Calculated properties

Compound, Symmetry, System, Method, (0001) out-of-plane strain [%]
GeY2Sb2Te7, P3m1, +3% biaxial strain in the (0001) plane, rev-vdW-DF2, -2.442
ordered Mg0.25Zn0.75O, P3m1, -3.6% (0001) biaxial strain, DFT-PBEsol, 3.538
CdZnO2, P3m1, +3% biaxial strain in the (0001) plane, DFT-r2SCAN, -3.268
Mo3Si5C8, P3m1, +1.5% biaxial strain in the (0001) plane, DFT-r2SCAN, -0.724
epsilon-Hf3N2, -, -1% (0001) biaxial strain, DFT-r2SCAN, 0.614
wurtzite AlSb, -, -1.5% (0001) biaxial strain, DFT-PBEsol, 0.769
ordered WSe1.25Te0.75, P3m1, -1.2% (0001) biaxial strain, PBE+D3(BJ), 0.499
MoCoNiSi3, R3m, +1.6% (0001) biaxial strain, DFT-PBEsol, -1.429
InGaZnO4, R3m, -1.6% (0001) biaxial strain, DFT-PBE, 1.484
TaMoS4, P-6m2, -2% (0001) biaxial strain, PBE+D3(BJ), 0.529
ordered AlP0.375As0.625, R3m, +1% (0001) biaxial strain, DFT-PBEsol, -0.539
YMoSe3, P3m1, +3.6% (0001) biaxial strain, PBE+D3(BJ), -3.356
6H-CdI2, P-3m1, +3% (0001) biaxial strain, PBE+D3(BJ), -2.336
Ge2InSbTe5, P-3m1, +1.6% (0001) biaxial strain, rev-vdW-DF2, -1.698
AgCuCl2, P3m1, -1.2% (0001) biaxial strain, DFT-PBE, 1.217
Sn3Si4Ge7, R3m, +1.6% (0001) biaxial strain, DFT-PBE, -0.591
WN, P6_3/mmc, -3% (0001) biaxial strain, DFT-PBEsol, 1.785
NbMo3C2N2, P3m1, +2.4% (0001) biaxial strain, DFT-r2SCAN, -1.201
MoSeTe, P6_3mc, +0.8% (0001) biaxial strain, PBE+D3(BJ), -0.342
WMoS2Te2, P3m1, -2% biaxial strain in the (0001) plane, PBE+D3(BJ), 0.763
Zn5S3SeTe, R3m, -3.6% biaxial strain in the (0001) plane, DFT-PBE, 2.209
TiNbAlC, P-6m2, -0.8% (0001) biaxial strain, DFT-r2SCAN, 0.510
Ta2NbMoP4, P3m1, +1.5% (0001) biaxial strain, DFT-r2SCAN, -1.028
Al3P2As, P3m1, -1.2% (0001) biaxial strain, DFT-PBEsol, 0.678
Ni2CuSn, P3m1, -3% (0001) biaxial strain, DFT-PBE, 2.607
CaSc2Si2O8, P-3c1, -2.4% (0001) biaxial strain, DFT-PBE, 2.573
AlBN2, R3m, +1% (0001) biaxial strain, DFT-PBEsol, -0.298
Ca2MgZn3O6, R3, -1% (0001) biaxial strain, DFT-PBE, 1.000
MgZn4O5, R3m, -2.25% biaxial strain in the (0001) plane, DFT-PBE, 1.732
PtTe, R-3m, -1% (0001) biaxial strain, PBE+D3(BJ), 1.246
AlGaP2, P3m1, +2% biaxial strain in the (0001) plane, DFT-PBE, -0.732
MgZn6O7, R3m, +2% (0001) biaxial strain, DFT-PBEsol, -1.660